Calculated properties

## (101) BNi2Rh4Ti2 surface [I4/mmm, No. 139], 8.8 Å film
r2SCAN results
density of states within about 0.2 eV of the Fermi energy: 0.944 states/eV per atom

## (001) Ga2NTa3 surface [P4132, No. 213], 3.5 Å film
PBEsol results
specific surface energy: 2.60 J m⁻²

## Pd3Ge4 [R-3m]
vdW-DF-cx results
density of states within about 0.4 eV of the Fermi energy: 0.384 states/eV per atom

## Pb5S2SeTe2 [Imm2, No. 44]
LDA results
remark: doubtful: the gap is so narrow that the bands may be inverted
CBM effective mass: 0.13 m_e

## C2GeTi4Zn [P-6m2, No. 187]
PBEsol results
volume: 13.2 A^3/atom

## (010) Co5Ni6Pd surface [Cmmm, No. 65], 10.4 Å film
r2SCAN results
specific surface energy: 2.52 J m⁻²

## CaIr2Zr [P4/mmm, No. 123]
PET-OMAD-S (machine-learned potential) results
volume: 18.3 A^3/atom

## ReSe4Te4W3 [Imm2, No. 44], As_Se (next to 3 W), 25% As
LDA results
density of states within about 0.4 eV of the Fermi energy: 0.429 states/eV per atom

## CoSiZr [P4/nmm, No. 129]
HSE12s results
density of states within about 0.4 eV of the Fermi energy: 0.439 states/eV per atom

## Mn2VS4 [C2/m], (001) surface, 10.4 Å film
PBEsol results
workfunction: 5.21 eV

## CaIn4MgNi2 [Amm2, No. 38], Ba_Ca, 1 in 4
PBEsol results
density of states within about 0.4 eV of the Fermi energy: 0.423 states/eV per atom

## C54 TiGe2 [Fddd], (001) surface, 10.9 Å film
MACE-MPA-0 (machine-learned potential) results
specific surface energy: 1.42 J m⁻²

## AuInY [P31m, No. 157], V_Au^{×} (next to 6 In and 3 Y), 27-atom cell
MS-B86bl results
density of states within about 0.4 eV of the Fermi energy: 0.454 states/eV per atom

## MnSn2Zr6 [P-62m, No. 189], Mn_Sn^{×}, 27-atom cell, from the pure elements
PBEsol results
formation energy E_f: 2.49 eV

## gallium(III) phosphide [R-3m, No. 166], H_i^{×}, 28-atom cell, P-rich
PBEsol results
formation energy E_f: 1.56 eV

## Pb8S8SeSn2Te [Amm2, No. 38]
PET-MAD-S 1.6 (machine-learned potential) results
volume: 28.0 A^3/atom